First-principles data

When monoclinic Sc2Au2In3 in No. 12 is calculated with PBEsol, the formation enthalpy is -0.51 eV atom⁻¹.